DFT results

Crystal, Symmetry, Theory, Result
orthorhombic InGaN₂(010) [wurtzite (10-10)]/monoclinic Nb₂O₅(100) interface, -, r²SCAN+rVV10, work of interfacial separation 1.37 J m⁻²; shortest nearest-neighbor distance across the interface 2.08 angstrom; interface dipole -1.18 eV
trigonal SrMg₂Sb₂(101̄1)/anti-Ruddlesden-Popper Ca₄P₂O(001) junction, -, r²SCAN+rVV10 with HSE06 band edges, valence band offset ΔE_v (positive if lower in the substrate) 0.848 eV; conduction band offset ΔE_c (positive if lower in the substrate) 0.107 eV
Si₁₋ₓGeₓ (x = 0.15625)/Ge interface grown on Si(110), -, HSE06 + spin-orbit coupling, conduction band offset ΔE_c (positive if lower in the first layer) 0.102 eV; valence band offset ΔE_v (positive if lower in the second layer) -0.923 eV; calculated bandgap of the first layer 0.993 eV; calculated bandgap of the second layer 0.173 eV
AlSb/InP0.5Sb0.5 on GaSb(001), -, HSE06 + spin-orbit coupling, conduction band offset ΔE_c (positive if lower in the first layer) -0.882 eV; valence band offset ΔE_v (positive if lower in the second layer) -0.0910 eV; calculated bandgap of the first layer 1.46 eV; calculated bandgap of the second layer 0.483 eV
cubic YPd₃(100)/α-W(100) interface, -, r²SCAN+rVV10, work of interfacial separation 4.49 J m⁻²; shortest nearest-neighbor distance across the interface 2.46 angstrom; contact potential difference Φ(film) − Φ(substrate) 0.336 eV
α-Al(110)/L21 Co₂FeAl(110) interface, -, r²SCAN+rVV10, work of interfacial separation 3.59 J m⁻²; shortest nearest-neighbor distance across the interface 2.38 angstrom; contact potential difference Φ(film) − Φ(substrate) -0.626 eV
Cu₂TeCl, "I4̄2d, No. 122", r²SCAN+rVV10, calculated bandgap energy 0.0 eV
barium in copper at 800 K, -, r2SCAN, grain boundary segregation free energy -2.24 eV; ΔE_seg (deepest site) -2.83 eV; volume change per solute atom 25.4 Å^3